Calculations on an In atom (with a share of the trapped electrons; neighbours O at 2.13, 2.17 and 2.17 Å; nearest metal In at 2.90 Å; 3.88 Å from the defect) at interstitial H (charge -1; as a hydroxyl; nearest metals Zn at 2.6 Å, Zn at 2.7 Å, Ga at 2.7 Å, In at 2.8 Å and Ga at 2.9 Å) in non-crystalline In–Ga–Zn oxide with [In]:[Ga]:[Zn] = 1:3:2 with HSE06 on r2SCAN geometries (remark: such values missed their lab check, which had only other elements; a learned potential made the glass; metals trap two of the electrons, and in HSE06 such forms are almost never as stable as charge +1) yield a quadrupole coupling C_Q of ¹¹⁵In of -309 MHz and a field-gradient asymmetry η of 0.40. Calculations on SiH2Cl2 on GaN(0001) covered by Cl at three-quarters of a monolayer, counted per top Ga atom (coverage 0.95 per nm², intact) with r2SCAN+rVV10 (remark: the slab has an unscreened polarization field) yield a net Bader charge on the adsorbate of 0.00 e and a vacuum level shift on adsorption of -0.12 eV.